Computed values

1. EuPt2Si2 in C2/m, monoclinic, antimony substitutional on silicon, 1/12 substitution: HSE06 density of states within about 0.4 eV of the Fermi level 0.372 states/eV per atom, spin polarisation near the Fermi level -1.59 %, net spin moment of the cell 0.114 μB, largest spin moment on one atom 6.916 μB